DFT results

According to rev-vdW-DF2, CH2C(CH2)CHO* + O* -> CH2C(CH2)CO* + OH* on Ru (0001) (remark: this method missed its lab check) has a transition-state energy relative to the separately adsorbed reactants of 1.57 eV. At the rev-vdW-DF2 level, the reaction Mo((CH3)3CN)2Cl2* + SiH3* → Mo((CH3)3CN)2Cl* + SiH3Cl* on Mo(110) (remark: this method missed its lab check; only an estimate, as no saddle converged; the top lies below the separated reactants or products) shows a transition-state energy relative to the separately adsorbed reactants of 0.77 eV.